Calculations on P_Te (site 4 of 5) in HfPt2SeTe5 (P3m1) (1 out of 20) with PBE+D3(BJ) yield a substitutional energy of 0.50 eV. Calculations on Mn_Ge (site 4 of 4) in ordered Si0.125Ge0.875 (Cmm2) (-1% (110) epitaxial strain, dopant fraction 1/28) with PBEsol yield a lattice parameter along the a axis of 7.913 Å, a lattice constant b of 8.048 Å, a c of 5.595 Å, an avg. dopant–NN distance (4 neighbors) of 2.384 Å and a relative change in volume per atom of 0.212 %. With PBEsol, we obtain for marcasite-type ruthenium diantimonide(010) (Pnnm) (d_slab = 6.7 Å) a ⟨dNN⟩ of 2.556 Å, a height difference between the highest and lowest nuclei in the film of 5.301 Å and a shortest nearest-neighbor distance of 2.522 Å. With PBEsol, we obtain for P_As (next to 4 Cu and 5 Mn) in Mn3CuAs2 (P4mm) (x_P = 12.5%) a lattice parameter along the a axis of 3.644 Å, a c of 5.919 Å, an avg. dopant–NN distance (9 neighbors) of 2.415 Å and a relative change in volume per atom of -1.321 %. Calculations on Ca6Cu3Al19Sn2 (P2) (far pair) with PBEsol yield a shortest Sn–Sn distance of 5.023 Å. Calculations on the (100) surface of GaAl4As5 (Imm2) (6.1 Å film) with PET-OMat-S (machine-learned potential) yield a surface energy per unit area of 0.71 J/m². With PBEsol, we obtain for VTaC2 (P4/mmm) (remark: doubtful: it includes the strain energy of another functional's geometry) a formation enthalpy of -0.54 eV per atom. With LDA, we obtain for a sheet of GeBi2Te4 (R-3m) (1 layer) a cleavage energy Ecl of 0.34 J/m². Calculations on GeSi2N4(010) (P21/m) (d_slab = 4.5 Å) with HSE06@PBE yield a calculated band gap of 1.91 eV. With r²SCAN, we obtain for ordered BaI1.25Cl0.75 (Pm) a mean clamped-ion dielectric constant of 3.604 and a static refractive index n(0) averaged over directions of 1.899. With PBEsol, we obtain for Cr2TiS4(001) (C2/m) (d_slab = 15.8 Å) a density of electronic states g(E) within roughly 0.2 eV on either side of the Fermi level of 0.638 states/eV per atom, a spin polarisation near the Fermi level of 21.83 % and a largest local spin magnetic moment μ_spin of 2.397 μ_B. Measurements on C (Fd-3m) find a = 3.567 Å (diamond, 300 K) and a density of 3.52 g/cm³ (diamond, CVD). With PBE, we obtain for C (Fd-3m) a lattice parameter along the a axis of 3.571 Å, a mass per unit volume of 3.505 g/cc, a ⟨dNN⟩ of 1.546 Å and a smallest separation between two non-hydrogen atoms of 1.546 Å.